HfO2 (polar orthorhombic Pca2₁) doped with Gd on 6.25% of the cation sublattice and charge-balanced by vacancies on 1.56% of O sites, (111) film at -1% biaxial strain, one quasi-random Hf30Gd2O63 cell; r2SCAN+rVV10 (remark: not checked against measurements); ε_r^S (static, mean) 20.6; κ along the surface normal of the film (static, fixed strain) 21.1; tr(ε_∞)/3 4.69; static relative permittivity ε_r along the long axis a at constant strain 18.3; constant-strain static dielectric constant, b-axis component 21.8; static relative permittivity ε_r along the polar c-axis at constant strain 21.7
gaseous InMe2(AsH3), name: (arsine)dimethylindium; B2GP-PLYP-D3(BJ)//ωB97X-D3(BJ) (remark: not checked against measurements); ionization energy without geometry relaxation 6.15 eV; IE_ad 5.24 eV; vertical electron affinity EA_v 0.63 eV; adiabatic EA 1.18 eV; E(neutral) − E(anion) at the anion's equilibrium geometry 1.60 eV
hydroxylated α-Al2O3(0001) surface with 15.3 bridging OH groups per nm², C atom (bonded to 3 H and N; one of 4 alike) of intact adsorbed Zr(NEtMe)4, coverage 0.73 per nm²; r2SCAN ΔSCF on r2SCAN+rVV10 geometries (remark: its lab check passed, but had no case like this); C 1s binding energy (referenced to the vacuum level of the adsorbate-free surface, calibrated to one measured line) 289.71 eV
bare, unpassivated NiSi(010) (space group No. 62, Pnma setting, b shortest), F atom (bonded to W, and to Ni of the surface) of intact adsorbed WF6, coverage 0.89 per nm²; r2SCAN ΔSCF on r2SCAN+rVV10 geometries (remark: its lab check passed, but had no case like this; the thin slab distorts; the surface is metastable, as it has a lower form; partly dissociated, with a bond stretched by over 18%; at best metastable, as a reacted form is lower); Fermi-referenced F 1s XPS binding energy calibrated to a single measured peak 684.69 eV
N on O's site in amorphous Ga-Zn oxide (Ga:Zn = 1:5), at an O site originally bonded to Ga at 1.82 Å, Zn at 1.96 Å, Zn at 2.02 Å, Zn at 2.38 Å, Fermi level at the conduction band minimum, against ½N2 and ½O2; HISS (remark: a learned potential made the glass; not checked against measurements, and a related check on crystals missed; one site in one model); formation energy at charge +1 6.35 eV; formation energy at charge -1 3.18 eV
Mo(110)-(2×1) with 0.5 ML of O in threefold hollow sites, surface Mo atom (bonded to 2 O and 10 Mo, and to Cl of the adsorbate; 1.1 Å below the adsorbate-free surface's top heavy atom; one of 2 alike) beside reacted MoCl5 (split into Cl4Mo (on Mo and O) and Cl (on Mo)), coverage 0.89 per nm²; r2SCAN on r2SCAN+rVV10 geometries (remark: other products may be lower); Bader charge on Mo in the ground state 0.67 e; Q_Bader of Mo (final state, incl. core-hole charge) 0.21 e; initial-state ΔBE(Mo 3d5/2) range across like atoms (max − min) 0.12 eV
H-transfer step from adsorbed CHNH2 to the Rh(111) surface, CHNH2* → CHNH* + H*; harmonic transition-state theory on RPBE//rev-vdW-DF2; log10(k_f/s⁻¹) at 200 °C 4.3; log10(k_f/s⁻¹) at 300 °C 5.9; log10(k_f/s⁻¹) at 400 °C 7.1; 300 °C reverse rate constant per site at unit coverages, log10(k/s⁻¹) 4.5
C diffusion along the Σ5 (310)[001] symmetric tilt grain boundary in fcc Ag; DFT-PBEsol (remark: the same calculation in r2SCAN missed its lab check); segregation energy, E_seg, with respect to the most stable bulk site in Ag (negative for attraction) -0.61 eV
single Cu adatom on Al-substituted Ta(110) (Al in 1/4 of the top layer); r2SCAN+rVV10 (remark: this method missed its lab check on metal adatoms; the added element's arrangement is assumed); energy of adsorption from the free atom (negative for stable adsorption) -3.951 eV
amorphous In-Ga-Zn oxide (In:Ga:Zn = 2:3:1), O atom (bonded to 1 In, 1 Ga and 1 Zn at 1.79 to 2.12 Å), defect-free, quenched sample 1; LAK on r2SCAN geometries (remark: such values missed their lab check; a learned potential made the glass); ¹⁷O quadrupolar coupling constant C_Q -5.06 MHz
parallel bilayer of CdI2-type ZnCl2 on H-MoTe2 with its upper layer shifted 5/6 of the cell's long diagonal from AbA AbC stacking, sites lettered from the bottom, anions in capitals, strained to a common lattice, AbA BcA is at 1/3; r2SCAN+rVV10 (remark: not checked against measurements); ΔE relative to AbA BcA stacking 35.96 meV per unit cell; distance from the top atomic plane of the lower layer to the bottom atomic plane of the upper layer 3.756 Å; ΔV (top vacuum − bottom vacuum) 99.5 mV
anatase cell of 8 TiO2 units with 1 La and 1 Ta occupying Ti positions, lowest arrangement found, stress-free, space group P1, the ideal anatase cell's axes a ≤ b, single domain at 0 K and fixed strain; DFT-PBEsol (remark: the same calculation in r2SCAN+rVV10 missed its lab check; the cell is polar, so this may be a frozen ferroelectric's response); average static permittivity ⟨ε_s⟩ 42.0; static k-value in the a direction 51.2; static dielectric constant along b 47.1; ε_c(0) 27.7
cubic Cu2O [Pn-3m], missing oxygen atom, charge 0, atom: O with 4 Cu at 1.85 to 1.94 Å, 3.4 Å from the defect; r2SCAN ΔSCF (remark: such values missed their lab check); E_B(O 1s) − E_B(O 1s, perfect crystal) -0.31 eV; O 1s BE shift due to initial-state effects, relative to the perfect lattice -0.18 eV; final-state contribution to the O 1s core-level shift relative to the perfect crystal -0.13 eV
gaseous tris(acetylacetonato)aluminium (Al(acac)3), Al atom (bonded to 6 O), isolated molecule; r2SCAN+rVV10; aluminum–oxygen bond length 1.88 Å
zinc-blende BP [F-43m], Cl on P's site, charge +2, no free-carrier scattering, 1e20 defects/cm³; r2SCAN + T-matrix and Boltzmann transport (remark: this method missed its lab check on dopants that give free carriers); lattice thermal conductivity at 300 K with a boundary scattering length of 20 nm 27.1 W/m-K; lattice thermal conductivity at 300 K with a boundary scattering length of 100 nm 59.7 W/m-K; lattice thermal conductivity at 300 K with a boundary scattering length of 1000 nm 96.5 W/m-K
an isolated pair of neutral Mn and Sn atoms, lowest electronic state found, spin-unrestricted; scalar-relativistic MP2 (remark: less sure, as one determinant describes the pair poorly; unlike r2SCAN's); N_α − N_β at R = 0.9 Å 3
non-crystalline InGaZnO4 formed by cooling at 270 kelvin per picosecond, In atom (bonded to 6 O at 2.06 to 2.38 Å), defect-free, quenched sample 1; HSE06 on r2SCAN geometries (remark: such values missed their lab check, which had only other elements; a learned potential made the glass); nuclear quadrupole interaction constant C_Q(¹¹⁵In) -199 MHz
rutile (O2Ti), gallium atom occupying a titanium lattice site, charge 0, spin 1/2, about C1 symmetry, nucleus: Ti with 6 O at 1.91 to 2.02 Å, 4.57 Å from the atom with the most spin; DD-PBE0 on HSE06 geometries; isotropic HFCC of titanium-47 -0.24 MHz; anisotropic HFCC b(⁴⁷Ti) in A∥ = A_iso + 2b -0.15 MHz; ⁴⁷Ti quadrupolar coupling constant -17.3 MHz; Voronoi spin population of the atom 0.000 electrons
amorphous HfO2 between TiN(001) electrodes with 5.2 more O per nm², Hf atom (bonded to 6 O at 2.03 to 2.38 Å and 1 Cl at 2.64 Å; bonded to the added Cl; 3.5 Å into the amorphous HfO2 from the electrode's outer plane) at interstitial Cl (2.3 Å into the amorphous HfO2 from the electrode's outer plane) in a stack; r2SCAN ΔSCF (remark: atoms' shifts narrowly missed their lab check; one small model of the interface; the stack has a lower, rebuilt form; includes a wider rearrangement of the stack; the shift's zero is unsure by a few tenths of an eV; the frozen core made Hf's shifts 21% too large in test molecules); Hf 4f core-level shift relative to the mean binding energy 3 to 5.5 Å from the metal in defect-free amorphous HfO2 0.25 eV
orthorhombic Ru2Si [Pnma], interstitial chlorine; DFT-r2SCAN (remark: not checked against measurements; a host atom left its site as it relaxed; may not be converged with the cell's size); ΔE_f relative to the most stable Cl site (Ru-rich limit set by E_f = 0 for a native defect) 2.65 eV; ΔE_f relative to the most stable Cl site (Si-rich limit set by E_f = 0 for a native defect) 2.46 eV; formation energy above that of the most favorable Cl site, for chemical potentials at the middle of their allowed range 2.11 eV
CH3CNHCH3(ads) on Ru(10-15); rev-vdW-DF2 (remark: this method missed its lab check); E_form (ref. CH4(g), NH3(g), H2(g)) 1.43 eV
HF adsorbed on bare Ti(0001), coverage 0.84 per nm², reacted: split into F (on Ti) and H (on Ti), 1 F-H bond opened; RPBE (remark: the same calculation in r2SCAN+rVV10 missed its lab check; the slab's magnetism is unchecked); ΔE_ads, reactive, from the gas phase (exothermic < 0) -3.41 eV
wurtzite Al0.75Sc0.25N with 4.17% B on the cation sublattice, stress-free, one quasi-random Al34Sc12B2N48 cell; DFT-PBEsol; ε_11^S (static, ⊥ c) 9.93; static dielectric constant along c at fixed strain 13.37
4H-CSi, tantalum atom occupying a silicon lattice site, on the quasi-cubic site of Si, net spin 0 μB at charge +1 and 1 μB at charge 0; HISS (remark: such barriers missed their lab check, and real ones can be far lower); Marcus barrier height for electron trapping at the defect with charge +1 0.16 eV